Calculated properties

r2SCAN run on Cr1 Mg2 S8 Y3 (No. 166), neutral interstitial H atom, relative to the pure elements, supercell of 28 atoms finished: E_form = 1.0 eV
SevenNet-0 (machine-learned potential) run on Ag6 Al5 (No. 8), neutral missing Al atom (next to 8 Ag and 4 Al), 33-atom supercell, Al-rich conditions finished: E_form = 0.5 eV
r2SCAN+SOC run on Sn1 Ta3 (No. 123), neutral missing Ta atom (site 1 of 2), 32-atom supercell, Sn-rich conditions finished: E_form = 2.4 eV
PET-MAD-S 1.6 (machine-learned potential) run on As4 Cd5 Rb2 (No. 63), neutral missing Cd atom (site 1 of 3), relative to the pure elements, supercell of 44 atoms finished: E_form = 1.4 eV
PET-OMAD-S (machine-learned potential) run on Pt2S3 (R-3m), neutral S vacancy (site 3 of 3), 40-atom cell, Pt-rich (remark: doubtful: it includes the strain energy of another functional's geometry) finished: E_form = 1.6 eV
LDA run on ordered ZrSb0.5As0.25P0.25 (No. 164), neutral missing As atom, relative to the pure elements, supercell of 32 atoms (remark: doubtful: it includes the strain energy of another functional's geometry) finished: E_form = 4.9 eV
mBEEF run on Mg1 Pt6 Sn1 (No. 123), neutral missing Pt atom (next to 2 Mg, 8 Pt and 2 Sn), relative to the pure elements, supercell of 32 atoms (remark: doubtful: it includes the strain energy of another functional's geometry) finished: E_form = 1.6 eV
PBEsol run on Al4 Co1 Rh1 Ru2 (No. 166), neutral Al-on-Rh antisite defect, relative to the pure elements, supercell of 32 atoms finished: E_form = 1.6 eV
PBEsol run on CrIr2 (P-62m), neutral Ir-on-Cr antisite (site 2 of 2), 27-atom cell, Cr-rich finished: E_form = 0.9 eV
PBEsol run on Cu4 Ni1 (No. 139), neutral missing Cu atom (next to 8 Cu and 4 Ni), 25-atom supercell, Ni-rich conditions finished: E_form = 1.5 eV
MS-B86bl run on Al9 La1 Y2 (No. 12), neutral missing Al atom (site 3 of 3), relative to the pure elements, supercell of 36 atoms (remark: doubtful: it includes the strain energy of another functional's geometry) finished: E_form = 1.3 eV
PET-OMAD-S (machine-learned potential) run on ordered Sc2AsSe0.5S0.5 (No. 10), neutral interstitial N atom, relative to the pure elements, supercell of 32 atoms finished: E_form = 0.8 eV
PET-OMAD-S (machine-learned potential) run on BaPdP (P213), neutral Ba vacancy, 24-atom cell, from the pure elements finished: E_form = 2.9 eV
HSE06 run on Ca2 La3 Sn3 (No. 193), neutral missing La atom, relative to the pure elements, supercell of 32 atoms (remark: doubtful: it includes the strain energy of another functional's geometry) finished: E_form = 2.7 eV
MACE-MPA-0+D3(BJ) (machine-learned potential) run on Al1 As1 Se3 (No. 12), neutral missing Se atom (next to 3 Al), relative to the pure elements, supercell of 30 atoms (remark: doubtful) finished: E_form = 1.8 eV
LDA run on SiS, neutral S vacancy in a sheet, 48-atom cell, Si-rich (remark: doubtful: it includes the strain energy of another functional's geometry) finished: E_form = 1.3 eV